Simulation summary

Crystal	Case	Theory	Remark	Result
Mo(CH3)Cp2Cl adsorbed on Mo(110)	-	rev-vdW-DF2	this method missed its lab check; some starts fell apart, so it may be short-lived	formation energy relative to Mo(s), CH<sub>4</sub>(g), HCl(g) and H<sub>2</sub>(g) 6.54 eV
CH<sub>2</sub>CH<sub>2</sub>I/Pt(111)	-	r²SCAN+rVV10//rev-vdW-DF2	the same calculation in rev-vdW-DF2 missed its lab check	energy of formation from CH<sub>4</sub>(g), HI(g) and H<sub>2</sub>(g) 0.29 eV
MoO(HCl)(NH<sub>2</sub>)Cl<sub>3</sub>* on the Mo/N-terminated β-Mo<sub>2</sub>N(001) surface	-	rev-vdW-DF2	this method missed its lab check; some starts fell apart, so it may be short-lived	reaction energy of formation from solid molybdenum and the gases HCl, NH<sub>3</sub>, H<sub>2</sub>O and H<sub>2</sub> -5.00 eV
Hf(NH<sub>3</sub>) adsorbed on the Hf/N termination of HfN(100)	-	optB88-vdW//rev-vdW-DF2	the same calculation in rev-vdW-DF2 missed its lab check; the program warned about an electronic state	E<sub>form</sub> (ref. Hf(s), NH<sub>3</sub>(g)) 1.07 eV
C/NiSi(111) (Ni/Si termination, Si precoverage 7.8 nm⁻²)	1.16 nm² of surface per periodic cell	r²SCAN+rVV10//rev-vdW-DF2	the same calculation in rev-vdW-DF2 missed its lab check on clean surfaces; the surface itself rearranges	E<sub>f</sub> (vs. CH<sub>4</sub>(g), H<sub>2</sub>(g)) 1.65 eV; adsorption energy relative to that on the clean surface (positive = destabilized) -0.28 eV
V_O near the HfO<sub>2</sub>/Si(001) interface	3.8 Å into the amorphous HfO2 from interface 1, the upper (001) face of Si against HfO2, at a site bonded to 4 Hf, Fermi level at the VBM of Si, against O2 molecules	HSE06	one site in one model; not checked against measurements	formation energy (q = +1) 4.17 eV; formation energy (q = 0) 5.98 eV
chain-C6 adsorbed on Rh(211)	chain-C6: a chain of bare carbon atoms	RPBE//rev-vdW-DF2	the same calculation in rev-vdW-DF2 missed its lab check	E<sub>f</sub> (vs. CH<sub>4</sub>(g), H<sub>2</sub>(g)) 11.02 eV
cyclo[C(CH2CH3)CH2CH2CH2CH2] adsorbed on Ru(0001)	-	r²SCAN+rVV10//rev-vdW-DF2	the same calculation in rev-vdW-DF2 missed its lab check; some starts fell apart, so it may be short-lived	E<sub>f</sub> (vs. CH<sub>4</sub>(g), H<sub>2</sub>(g)) 4.87 eV
CCN/Ir(111)	-	r²SCAN+rVV10//rev-vdW-DF2	the same calculation in rev-vdW-DF2 missed its lab check	energy of formation from CH<sub>4</sub>(g), NH<sub>3</sub>(g) and H<sub>2</sub>(g) 4.03 eV
Ru(dmbd)(CO) adsorbed on Ru/Si-terminated CsCl-type RuSi(110)	dmbd: 2,3-dimethylbutadiene	rev-vdW-DF2	this method missed its lab check	formation energy relative to Ru(s), CH<sub>4</sub>(g), H<sub>2</sub>O(g) and H<sub>2</sub>(g) 5.86 eV
peroxy linkage formed by self-trapped holes (charge state +2) in an amorphous oxide of In and Zn in the atomic ratio 1:1	E<sub>F</sub> at the conduction band minimum, pristine-film reference, on atoms within a few Å of an O site with states at the VBM (original first shell: 2 Zn at 1.90 and 1.92 Å, 1 In at 2.13 Å)	r2SCAN	a learned potential made the glass; not checked against measurements, and a related check on crystals missed; one site in one model; includes a lasting rearrangement of the glass; the holes would rather be in the valence band	defect formation energy, q = +2 2.14 eV
interstitial chlorine in amorphous InGaZnO<sub>4</sub> quenched at 270 K/ps	position occupied in the -1 charge state by chloride, with In–Cl bond distances of 2.58 and 2.71 Å, ε<sub>F</sub> at the CBM, Cl chemical potential taken from ½Cl<sub>2</sub>	DD-PBE0	a learned potential made the glass; not checked against measurements; one site in one model	defect formation energy, q = -1 -2.01 eV
adsorbed SiCl<sub>2</sub>F on Si–Ti-terminated C54-TiSi<sub>2</sub>(131) (lattice constants ordered a < b < c)	-	r²SCAN+rVV10//rev-vdW-DF2	the same calculation in rev-vdW-DF2 missed its lab check; some starts fell apart, so it may be short-lived	energy of formation from HF(g), SiH<sub>4</sub>(g), HCl(g) and H<sub>2</sub>(g) -4.91 eV
CH<sub>2</sub>CNHCH adsorbed on the Co/Si termination of CoSi(100)	-	optB88-vdW//rev-vdW-DF2	the same calculation in rev-vdW-DF2 missed its lab check	energy of formation from CH<sub>4</sub>(g), NH<sub>3</sub>(g) and H<sub>2</sub>(g) 3.37 eV
interstitial fluorine in amorphous Ga<sub>2</sub>O<sub>3</sub>	site occupied as fluoride at defect charge -1, F shared by two Ga cations 2.05 and 2.05 Å away, electron chemical potential at the CBM, ½F<sub>2</sub> reference state	r2SCAN	a learned potential made the glass; not checked against measurements; one site in one model	defect formation energy, q = -1 -3.34 eV
substitutional F at the O site in a-InGaZnO with In:Ga:Zn = 1:1:2	E<sub>F</sub> = E<sub>CBM</sub>, chemical potentials from ½F<sub>2</sub> and ½O<sub>2</sub>, O site with bonds of 1.90 Å to Ga, 2.08 and 2.25 Å to Zn and 2.09 Å to In before substitution	r2SCAN	a learned potential made the glass; not checked against measurements; one site in one model; includes a lasting rearrangement of the glass	defect formation energy, q = +1 -0.73 eV
Si vacancy near the interface of HfO2/SiO2 on Si0.75Ge0.25(001) strained to Si	1.7 Å into the Si0.75Ge0.25 from interface 1, the upper (001) face of Si0.75Ge0.25 against SiO2, at a site bonded to 1 Ge + 3 Si, Fermi level at the VBM of Si0.75Ge0.25, against Si	HISS	one site in one model; a nearby site is lower; a lower state of another sort isn't counted; includes a wider rearrangement of the stack; not converged with the cell's size; not checked against measurements	formation energy (q = -2) 5.49 eV
substitutional F at the O site in a-InGaZnO with In:Ga:Zn = 4:1:1	original O coordination: 1 Ga at 1.98 Å, 1 Zn at 2.05 Å, 2 In at 2.11 and 2.21 Å, electron chemical potential at the CBM, referred to half a molecule each of F<sub>2</sub> and O<sub>2</sub>	HISS	a learned potential made the glass; not checked against measurements; one site in one model; may include the glass's own relaxation	defect formation energy, q = +1 -0.77 eV; defect formation energy, q = -1 0.26 eV
Ni(CH2CHCH2) adsorbed on Al/Ni-terminated NiAl(110) precovered with 12.8 Al per nm²	0.94 nm² cell	rev-vdW-DF2	this method missed its lab check on clean surfaces	formation energy E<sub>f</sub> with respect to solid nickel and gaseous CH<sub>4</sub> and H<sub>2</sub> 1.60 eV
O<sub>2</sub> interstitial in amorphous In-Ga oxide with a cation ratio of In:Ga = 2:1	site: beside a void, species at charge 0: triplet O<sub>2</sub>, metal bonds: none for one O and In at 2.62 Å for the other, Fermi level: CBM, reference: O<sub>2</sub> gas	HISS	a learned potential made the glass; not checked against measurements, and a related check on crystals missed; without dispersion; one site in one model	defect formation energy, q = 0 1.95 eV; defect formation energy, q = -1 0.72 eV; defect formation energy, q = -2 -0.67 eV
CH<sub>2</sub>N(C)CHC adsorbed on δ-Ni<sub>2</sub>Si(100) (b < a < c setting) with Ni termination	-	optB88-vdW//rev-vdW-DF2	the same calculation in rev-vdW-DF2 missed its lab check	energy of formation from CH<sub>4</sub>(g), NH<sub>3</sub>(g) and H<sub>2</sub>(g) 7.01 eV
F on O's site in amorphous In-Ga-Zn oxide (In:Ga:Zn = 1:3:2)	at an O site originally bonded to Ga at 1.82 Å, Ga at 1.88 Å, Zn at 1.94 Å, Fermi level at the conduction band minimum, against ½F2 and ½O2	HISS	a learned potential made the glass; not checked against measurements; one site in one model	defect formation energy, q = +1 0.08 eV
atomic Ti adsorbed on Si/Ti-terminated Ti5Si3(0001)	-	optB88-vdW//rev-vdW-DF2	the same calculation in rev-vdW-DF2 missed its lab check	formation energy with respect to Ti(s) 0.03 eV
O vacancy close to the o-Hf<sub>0.5</sub>Zr<sub>0.5</sub>O<sub>2</sub>(100)/a-SiO<sub>2</sub> heterointerface	0.6 Å into the amorphous SiO2 from interface 1, at a site bonded to 1 Hf + 1 Si, Fermi level at the VBM of orthorhombic Hf0.5Zr0.5O2, against O2 molecules	HISS	one site in one model; not checked against measurements	formation energy (q = +1) 1.97 eV; formation energy (q = 0) 5.48 eV